Simulation summary

formula; method; remark; 0 K thermochemical threshold energy [eV]
gas-phase electron-impact dissociative ionization e + GaBr2 → GaBr⁺ + Br + 2e; ωB97M-V//ωB97X-D3(BJ); not checked against measurements; 11.02